DFT results

When Re4S3Se5 (space group P3m1) (on the lattice of W4S3Se5) is calculated with PBEsol+SOC, the net spin moment is 0.00 Bohr magnetons per atom.